Computed values

[BEEF-vdW + harmonic transition-state theory on rescaled rev-vdW-DF2 geometries and vibrations] boron ingress at the (111) face of molybdenum, 1.9 B/nm², most stable surface site → most stable subsurface site within the top 2.15 Å (remark: not checked against measurements; a whole plane shifted sideways, so it may depend on the slab's size): log₁₀ rate constant (s⁻¹) at 200 °C = -12.7, log₁₀ rate constant (s⁻¹) at 300 °C = -8.4, log₁₀ rate constant (s⁻¹) at 400 °C = -5.4
[r2SCAN ΔSCF on HSE06+D3(BJ) geometries] a-Al2O3-coated MoS2 monolayer, O atom (bonded to 2 Al at 1.73 to 1.76 Å with an angle of 116°; 3.5 Å from the defect's centre; 1.7 Å into the amorphous Al2O3 from the interface) at an O dangling bond (backed by two Al) (charge +1; 0.1 Å into the amorphous Al2O3 from the interface) in a stack (remark: atoms' shifts narrowly missed their lab check; one small model of the interface; includes a wider rearrangement of the stack; atoms move off their sites; the defect has rebonded away from its first site): ΔE_B(O 1s) relative to the same atom in the defect-free system = -0.12 eV
[rev-vdW-DF2] gaseous Zn3(C5H12N3)3(Et)3 (C5H12N3 has SMILES CN(C)C(=[N-])N(C)C), from the crystal structure (P-1, Z = 2, primitive cell): magnitude of the molecular dipole = 3.47 D, mean distance between bonded zinc and nitrogen atoms = 1.996 angstrom, mean distance between bonded zinc and carbon atoms = 1.978 angstrom
[GGA-PBEsol] a-SiO2 (4.1 OH/nm²), band of the C-C stretch of CH bonded to two C and Ru (mixed with the bend of CH bonded to two C and Ru; 3 modes per cell) at the reacting site before the step O-H* + O-Ru(EtCp)* → (O)2Ru* + EtCpH (earlier: Ru(EtCp)(dmpd) binds at O-H and loses dmpd as Hdmpd; dmpd = 2,4-dimethylpentadienyl), 1.5 nm² surface cell (remark: such values missed their lab check in r2SCAN+rVV10; one small patch, and a learned potential made the glass): intensity-weighted band center in the harmonic approximation = 1366 1/cm
[r²SCAN] β-Si3N4 [P63/m], interstitial Ir, charge +3, atom: N with 3 Si at 1.78 to 1.82 Å and 1 Ir at 2.27 Å, 2.3 Å from the defect: ground-state q_Bader(N) = -2.10 e, shift in the QTAIM atomic charge of N from its value in the defect-free crystal = 0.21 e
[DD-RSH-CAM] C-type scandium sesquioxide, molybdenum interstitial (Mo_i) (remark: a lower state may be missing; less sure for a partly filled d or f shell; an unsure finite-size correction; the host's gap may be too wide; this method missed its lab check): (+6/+5) charge transition level above the VBM = 1.36 eV, (+6/+5) charge transition level below the CBM = 5.91 eV
[PBEsol on HSE06 geometries] baddeleyite-type hafnium(IV) oxide, complex of a tin atom occupying a hafnium lattice site and a tin atom occupying a hafnium lattice site (Sn_Hf–Sn_Hf), charge +1, spin 1/2, about C1 symmetry, nucleus: O with 3 Hf at 2.04 to 2.19 Å, 2.65 Å from the atom with the most spin: isotropic hyperfine interaction with the oxygen-17 nucleus = -8.20 MHz, anisotropic ¹⁷O hyperfine coupling constant b (A∥ = a + 2b) = -15.7 MHz, ¹⁷O NQCC = -1.67 MHz, spin density integrated over the atom's Voronoi cell = 0.102 electrons
[r²SCAN] C on O's site with added H near the interface of amorphous HfO2 on amorphous InGa3Zn2O8, 0.1 Å into the amorphous HfO2 from interface 1 (remark: one site in one model; shallow levels aren't counted; the passivant doesn't stay bonded at the defect; includes a wider rearrangement of the stack): stable charge state q for any E_F in the a-InGa3Zn2O8 gap = 7 e